Simulation summary

compound & space group & case & method & remark & result \\
\hline
AlGaAu₂Ca (100) & P4/nmm & 4.3 Å thin film & r2SCAN+SOC & doubtful & electronic density of states near the Fermi level (within about 0.2 eV) 0.427 states/eV per atom \\
GaNiRuV & I4̄m2 & - & MACE-MPA-0 (machine-learned potential) & - & V/N 13.0 A^3/atom \\
Sc₃AsTe₂ (010) & C2/c & 18.0 Å thin film & PET-OMAD-S (machine-learned potential) & - & surface energy 1.21 J m⁻² \\
CdBe₄Te₅ (100) & I4̄m2 & 6.1 Å thin film & DFT-HSE06 & - & ionization potential 5.24 eV \\
Li₂TeF₆ (101̄1) & P3̄1m & 9.6 Å thin film & HSEsol & - & calculated lowest direct bandgap 5.351 eV \\
InPd2SnBi & C2/m & - & r2SCAN+SOC & - & electronic density of states near the Fermi level (within about 0.4 eV) 0.400 states/eV per atom \\
Zn₂Cu₅CdAu₈ & Cm & near configuration & SOGGA11 & doubtful: it includes the strain energy of another functional's geometry & pair binding energy (negative = bound) -0.154 eV \\
Li₂K₂SeTe & P4mm & substitutional bismuth on the tellurium site (Bi_Te), substituted fraction x = 1/4 & DFT-HSE06 & - & calculated largest spacing between adjacent energy levels near the Fermi level 1.721 eV; calculated electronic gap between occupied and empty levels 0.000 eV; net magnetic moment of the simulation cell (spin only) 1 μ_B; maximum spin magnetic moment on a single atom 0.358 μ_B \\